Within r2SCAN+rVV10, a wurtzite AlN(0001) film sandwiched between two Cr(001) electrodes under short-circuit boundary conditions (thickness 8 cation planes, bcc-Cr strained in plane to the ferroelectric, atomically sharp interfaces, monodomain) (remark: the same calculation in HSE06 missed its lab check; sensitive to spin) is found to have an electron barrier height for polarization directed away from the interface of 2.35 eV, an n-type Schottky barrier with polarisation pointing towards the interface of 2.36 eV, a hole Schottky barrier height with polarization pointing away from the interface of 2.58 eV and a Φ_p (P pointing toward the interface) of 2.57 eV.